{"compound": "a free-standing (101) film of 6 cation layers cut from tetragonal (P42/nmc) Hf0.5Zr0.5O2", "system": "indexed on a 3.6 × 3.6 × 5.2 Å cell, Hf and Zr in alternate planes, bare, doped with 1 Ta for Hf and 1 N for O per 45 Å² cell, dopants in the outermost cation layer", "method": "r2SCAN+rVV10", "remark": "not checked against measurements; the doped film is only metastable", "ECN_av(Ta)": 5.4, "average Ta–ligand distance in the first coordination shell [Å]": 2.002, "mean Ta Bader charge [e]": 2.91, "mean N–cation coordination number": 4, "average N–ligand distance in the first coordination shell [Å]": 2.120, "mean N Bader charge [e]": -1.67}